Calculated properties

At the r2SCAN with semicore states level, an In atom (bonded to 6 O at 2.06 to 2.43 Å) in amorphous InGaZnO4 of low density (5.53 g/cm³) (defect-free, quenched sample 3) (remark: such values missed their lab check, which had only other elements; a learned potential made the glass) shows a ¹¹⁵In NQCC (C_Q) of -210 MHz.